Simulation summary

C on B's site in zinc-blende BP (F-43m) (neutral, 1 unpaired electron) was studied in HSE06 (partly with r2SCAN force constants) + T-matrix and Boltzmann transport (remark: the same calculation in r2SCAN missed its lab check; leaves out scattering by the defect's spin or reorientation; from a small supercell, whose images affect the defect strongly), where its defect concentration for a 10% reduction in lattice thermal conductivity at 300 K equals 6.1e+19 cm^-3 and its defect concentration for a 50% reduction in lattice thermal conductivity at 300 K equals 8.1e+20 cm^-3.
an interlayer of oxygen (14.7 atoms/nm²) sandwiched between Si-terminated (111) surfaces of fluorite-structure CoSi2 (bottom to top, close-packed rows parallel, leads twinned) was studied in PBEsol (remark: the same calculation in r2SCAN missed its lab check; an idealized interface; the parted faces rebuild), where its lowest work of separation over all cuts equals 1.19 J/m2.
Within scalar-relativistic Hartree-Fock, a two-atom system of uncharged O and Pd in free space (lowest state found, head-on (180° c.m. scattering), c.m. energies) (remark: not checked against measurements) is found to have a closest-approach distance at 3 eV of 1.488 Å, a closest-approach distance at 10 eV of 1.288 Å, a closest-approach distance at 30 eV of 1.082 Å, a closest-approach distance at 100 eV of 0.845 Å, a closest-approach distance at 300 eV of 0.647 Å and a closest-approach distance at 1000 eV of 0.4511 Å.
Within r2SCAN+rVV10, the reaction Si2H5* → SiH(SiH3)* + H* (decomposition of an adsorbed fragment; the group's H moves to a surface Si atom that is two bonds from its site, and its Si atom bonds to a surface Si atom that is two bonds from its site) at the two atoms of one dimer (Si-Si2H5 and Si-H) on otherwise bare Si(001)-(2×1) (cell cross-section 2.36 nm² parallel to the surface) (remark: this method missed its lab check on barriers; a bare dimer is flat rather than buckled in some state; a lower path may exist; other bonds change too) is found to have a forward reaction barrier, Ea,fwd of 1.01 eV and a barrier for the reverse reaction of 1.68 eV.
A Hf atom (in C13H17Hf; bonded to 11 C, and to O of the surface) of the adsorbed product of the step O-H* + Hf(MeCp)2Me(OMe) → O-Hf(MeCp)2Me* + MeOH on (101)-oriented α-cristobalite SiO2 with a single-silanol surface concentration of 4.9 × 10¹⁴ cm⁻² (surface concentration Γ = 0.61 nm⁻²) was studied in r2SCAN ΔSCF on r2SCAN+rVV10 geometries (remark: its lab check passed, but had no case like this; its calibration, in a metal, may not carry over; the product may have lower forms; less sure for a transition metal in a compound), where its Hf 4f7/2 core ionization energy (relative to the vacuum level of the surface with no adsorbate, calibrated using one experimental peak) equals 21.33 eV.
Within HSE06, F interstitial in low-density amorphous InGaZnO4 (5.24 g/cm³) (fluoride site in the -1 state, F bound to 2 Zn (2.00, 2.03 Å), EF at the CB edge, ref. ½F2) (remark: a learned potential made the glass; not checked against measurements; one site in one model) is found to have an E_form, charge state -1 of -3.40 eV.
Within HISS, an N dangling bond (backed by two Si) with added H near the interface of SiO2 on Si3N4 (distance from interface 2 into the amorphous Si3N4: 3.7 Å) (remark: one site in one model; a lower structure may be missing; not checked against measurements) is found to have a DFT reaction energy of passivation against H2 molecules, EF at mid-gap in amorphous Si3N4 (negative values exothermic) of -1.88 eV.
Within r2SCAN molecular dynamics, one impact of a neutral 8 eV He atom on clean W(100) surface (incident along the normal, on a line that passes 1.87 Å from W at the top and 1.94 Å from W at the top, slab at 0 K, at the moment of the greatest force on the projectile) (remark: one trajectory, not a mean) is found to have a force acting on the projectile of 17.4 eV/Å, an instantaneous distance of the projectile from the nearest tungsten atom of 1.36 Å, a projectile depth below the topmost host atom (negative if above) of 0.19 Å and a projectile kinetic energy Ek of 0.32 eV.
dissociative ionization of gaseous MoO2(NH2) into MoO(NH2) + O⁺ + 2 e⁻ by electron impact was studied in r2SCAN-D4//ωB97X-D3(BJ) (remark: not checked against measurements), where its thermochemical threshold at 0 K equals 20.47 eV.
Within harmonic transition-state theory on r2SCAN+rVV10//rev-vdW-DF2, the reaction Co(CO)* → Co* + CO* on Co/Si-terminated CoSi(100) precovered with 13.7 Si per nm² (1.17 nm² of surface per periodic cell) (remark: the same calculation in rev-vdW-DF2 missed its lab check on clean surfaces' barriers; an adsorbed state may be short-lived; the barrier may be too high, as the path starts above the reactants' lowest state; the saddle has no imaginary mode on a rigid slab; the slab's lower magnetic state isn't used) is found to have a lg(k_rev/s⁻¹) at 300 °C, site-normalised, unit coverages of 9.9.
Within r2SCAN+rVV10 on r2SCAN geometries, an extra Ga atom in organosilicate glass (SiCOH) with one methyl group to each Si (charge +2, Fermi level at mid-gap, mean over cells' lowest sites) (remark: not checked against measurements; the glass is a bond-switching model) is found to have a heat of solution relative to bulk Ga of 4.99 eV and an E_sol (ref. free Ga atom) of 1.96 eV.
the gas-phase dissociative ionization e⁻ + MoMe3 → MoMe2 + CH3⁺ + 2 e⁻ was studied in B2GP-PLYP-D3(BJ)//ωB97X-D3(BJ) (remark: not checked against measurements), where its thermochemical threshold at 0 K equals 12.26 eV.
gaseous As(OH) (name: hydroxoarsenic) was studied in binary-encounter-Bethe (BEB) theory on Hartree-Fock orbitals with an ωB97M-V threshold (remark: not checked against measurements), where its maximum total ionisation cross section by electron impact equals 5.56 Å² and its electron kinetic energy at the ionisation cross-section peak (E_peak) equals 68 eV.
Within r2SCAN, Cu at the [001] Σ13 (510) symmetric tilt grain boundary in bcc Mo (Mo-site substitution at the loosest site, GB area per solute 0.76 nm²) (remark: this method missed its lab check) is found to have an E_seg relative to a substitutional site in bulk Mo (negative if bound) of -0.18 eV.
Within RPBE, In_3 on Ru(0001)-(2×2)-O (0.25 ML, hcp sites) (lowest-energy geometry found, no chemical reaction with the support) (remark: the same calculation in r2SCAN+rVV10 missed its lab check; a cluster fell apart in this method; the heaped form may be barely stable, or a saddle) is found to have an Eb = [n E_adatom/slab − E_cluster/slab − (n − 1) E_slab]/n of -0.01 eV, a binding energy of one atom to the rest of the adsorbed cluster, relative to an isolated adatom (positive if bound) of -0.02 eV and an average binding energy per atom of the supported cluster, free-atom reference (positive = bound) of 2.37 eV.
Within HSE06 on r2SCAN geometries, an O atom (bonded to 4 In; to 3 In without the defect; 2.58 Å from the defect) at an O vacancy holding one H (charge -1; as H on metal; the missing O was bonded to 2 In and 2 Zn; nearest metals Zn at 1.9 Å, In at 2.1 Å, In at 2.1 Å, Zn at 2.5 Å and In at 3.2 Å) in In-Ga-Zn oxide (amorphous, 5:1:6 metal atomic ratio) (remark: such values missed their lab check; a learned potential made the glass; it may ionize in a larger cell; metals trap two of the electrons, and in HSE06 such forms are almost never as stable as charge +1) is found to have an oxygen-17 quadrupolar coupling C_Q of 3.19 MHz.
Within HSE06 (partly with r2SCAN force constants) + T-matrix and Boltzmann transport, antimony on the zinc site in wurtzite ZnO (direction-averaged, q = +3, n_def = 1e20 cm⁻³, carrier-phonon scattering not included) (remark: the same calculation in r2SCAN missed its lab check on dopants that give free carriers; the defect's scattering is probably a little low; the change in the bonds probably reaches beyond the atoms calculated) is found to have a lattice contribution to the thermal conductivity at 200 K of 39.2 W/(m·K), a lattice contribution to the thermal conductivity at 400 K of 21.5 W/(m·K) and a lattice contribution to the thermal conductivity at 600 K of 14.9 W/(m·K).
An O atom (bonded to 3 In; 2.89 Å from the defect) at an O vacancy holding one H (charge +1; as H on metal; the missing O was bonded to 3 In and 1 Zn; nearest metals Zn at 1.9 Å, In at 2.2 Å, In at 2.3 Å, In at 2.7 Å and Zn at 3.6 Å) in In-Ga-Zn oxide (amorphous, 1:1:2 metal atomic ratio) was studied in LAK on r2SCAN geometries (remark: such values missed their lab check; a learned potential made the glass; includes a lasting rearrangement of the glass), where its oxygen-17 quadrupolar coupling C_Q equals 1.57 MHz.
Within detailed balance with unit sticking on RPBE//rev-vdW-DF2, MoOCl4 adsorbed on Mo/N-terminated β-Mo2N(001) (remark: the same calculation in rev-vdW-DF2 missed its lab check on binding energies; some starts fell apart, so it may be short-lived) is found to have a common logarithm of the desorption rate coefficient k_des in s⁻¹ at 200 °C of -26.9, a common logarithm of the desorption rate coefficient k_des in s⁻¹ at 300 °C of -19.0 and a common logarithm of the desorption rate coefficient k_des in s⁻¹ at 400 °C of -13.5.
Within optB88-vdW//rev-vdW-DF2, CH2C(CH2)NCHC adsorbed on the Si-terminated NiSi2(111) surface (remark: the same calculation in rev-vdW-DF2 missed its lab check) is found to have a formation energy relative to CH4(g), NH3(g) and H2(g) of 5.97 eV.
A Cl atom (bonded to 2 Hf of the surface) of reacted Si2Cl6 (split into Cl4Si2 (on Hf and O) and 2 × Cl (on Hf)) on clean (-111) face of HfO2 in the monoclinic phase (surface concentration Γ = 0.76 nm⁻²) was studied in HSE06 ΔSCF on r2SCAN+rVV10 geometries (remark: not checked against measurements; other products may be lower), where its Cl 2p3/2 core-level shift with respect to Si-bound Cl in gaseous Si2Cl6 equals -3.00 eV.
Within r2SCAN+rVV10, non-polar orthorhombic (Pbcn) HfO2 with V on 3.12% of the cation sites and N on 1.56% of the anion sites (stress-free, one quasi-random Hf31VO63N cell) is found to have a N effective coordination number of 1.0 and an average length of bonds to N of 1.663 Å.
Within transition-state theory with Eckart tunneling on CCSD(T)//ωB97X-D3(BJ), the gas-phase reaction HN(CH3)2 + cyclo[OSiH2OSiH2] → CH3N(CH3)SiH2OSiH2OH (second reactant: a molecular model of a siloxane ring of two Si; surface modeled: silica) (remark: not checked against measurements; overstated, as the saddle lies below the reactants) is found to have a decadic logarithm of the reaction rate constant in cm³ per molecule per second at 100 °C in the high-pressure limit of -15.5, a decadic logarithm of the reaction rate constant in cm³ per molecule per second at 200 °C in the high-pressure limit of -15.2, a decadic logarithm of the reaction rate constant in cm³ per molecule per second at 300 °C in the high-pressure limit of -15.0 and a decadic logarithm of the reaction rate constant in cm³ per molecule per second at 400 °C in the high-pressure limit of -14.9.
Within r2SCAN+rVV10//rev-vdW-DF2, SiCl3F adsorbed on the Si-terminated Mo3Si(110) surface (remark: the same calculation in rev-vdW-DF2 missed its lab check on binding energies) is found to have a ΔG_ads (harmonic approximation, 200 °C, 10 Pa) of 0.76 eV, a ΔG_ads (harmonic approximation, 300 °C, 10 Pa) of 0.99 eV and a ΔG_ads (harmonic approximation, 400 °C, 10 Pa) of 1.23 eV.